DFT-HSE06 gives the (010) surface of orthorhombic In₃PAs₂ in Imm2 (6.3-Å-thick slab) an ionisation energy of 5.40 eV.
PET-OMat-S (machine-learned potential) gives Cu substituting for Sr in Sr2NCl in R-3m (1 in 14) a substitutional energy of 2.89 eV.
DFT-PBEsol gives the (111) surface of diamond cubic silicon in Fd-3m (15.7 Å layer with hydrogen surface passivation) a z_max − z_min of the non-H nuclei in the slab of 13.29 angstrom and a smallest separation between two non-hydrogen atoms of 2.347 angstrom.
PBE+D3(BJ) predicts that a nanosheet of orthorhombic TaWSe₄ in Pmmn (1 layer thick) has a formation enthalpy of -0.55 eV per atom.
DFT-PBE predicts that Cu_Pd in trigonal Cs₄PdPtC₄ in P-3m1 (site fraction 1/4) (remark: doubtful: the moment doesn't fit the electron count, so bands are partly filled on this k-mesh) has a total spin magnetic moment of the cell of 0.500 Bohr magnetons and a largest atomic spin magnetic moment of 0.017 Bohr magnetons.
r²SCAN+rVV10 gives monoclinic Hf₃SnSe₂S₆ in C2/m an average volume per atom of 23.5 Å³/atom.
DFT-r2SCAN predicts that tetragonal GaSnTe₂ in P4/mmm has an average DOS within approximately ±0.4 eV of the Fermi level of 0.455 states/eV per atom.
DFT-r2SCAN gives orthorhombic InAl₅As₆ in Pmm2 a calculated band gap Eg of 1.61 eV.
DFT-PBEsol gives the (100) surface of tetragonal BaSrF₄ in P4/nmm (8.4-Å-thick slab) an EA of 0.89 eV.
PET-MAD-S 1.6 (machine-learned potential) gives cubic BaSr in Pm-3m a bulk modulus of 7 GPa.
DFT-PBEsol predicts that a sheet of Mo4S6TeSe (remark: doubtful) has an ionisation energy of 6.03 eV.
WC predicts that the (010) surface of monoclinic InGa₂Al₃As₆ in Cm (18.3-Å-thick slab) has a calculated minimum vertical band gap of 1.143 eV.